{"compound": "Sc at the (11-21)[1-100] symmetric tilt grain boundary in hcp Ru", "system": "one solute atom per 0.84 nm²", "method": "RPBE", "remark": "the same calculation in r2SCAN missed its lab check", "segregation energy at the most stable site, relative to a substitutional site in bulk Ru (negative = favorable segregation) [eV]": -0.54}